Simulation summary

1. isolated Ca⁰–Tl⁰ atom pair, lowest-lying state found, measured from the free-atom dissociation limit: scalar-relativistic CCSD(T) (remark: not checked against measurements) interaction energy (0.9 Å apart) 281.5 eV
2. CH3 adsorbed on Ru(10-11): rev-vdW-DF2 (remark: this method missed its lab check) adsorption energy (negative if bound) -2.65 eV, formation energy (against CH4(g) and H2(g)) -0.19 eV
3. [Ru(H<sub>2</sub>O)<sub>6</sub>]³⁺(aq) + C<sub>10</sub>H<sub>8</sub>N<sub>2</sub>(aq) ⇌ [Ru(C<sub>10</sub>H<sub>8</sub>N<sub>2</sub>)(H<sub>2</sub>O)<sub>4</sub>]³⁺(aq) + 2 H<sub>2</sub>O, ligand, in any protonation state: 2,2′-bipyridine: ωB97M-V/C-PCM//B3LYP-D4 with no outer waters (remark: the same calculation in ωB97M-V/SMD missed its lab check) log10 of the binding constant at 25 °C 30.5
4. amorphous In-Ga-Zn oxide (In:Ga:Zn = 1:1:2), O vacancy holding one H (charge 0; as H on metal; the missing O was bonded to 1 In, 1 Ga and 2 Zn; nearest metals Zn at 1.9 Å, Ga at 2.0 Å, In at 2.1 Å, Zn at 2.3 Å and Zn at 3.4 Å): LAK on r²SCAN geometries (remark: not checked against measurements; a learned potential made the glass; it may ionize in a larger cell; this form is never the stable one in HSE06) standard deviation of the whole ESR pattern from In, Ga and H hyperfine splittings 235.8 mT, standard deviation of the whole ESR pattern from In, Ga and H hyperfine splittings (without the nucleus that adds most) 12.5 mT, participation ratio of the spin (as a share of a cell of about 160 atoms) 0.065